Calculated properties

zinc-blende InP (space group F4̄3m, cubic), phosphorus-on-indium antisite neighboring a magnesium atom occupying an indium lattice site, charge +1, Cs symmetry, local vibrational mode: the 11th highest of 12 found about its light atoms, in a phonon gap | DFT-r2SCAN (remark: further local modes may be missing) | angular deviation from ⟨100⟩ of the motion of the phosphorus atom in the defect 18 °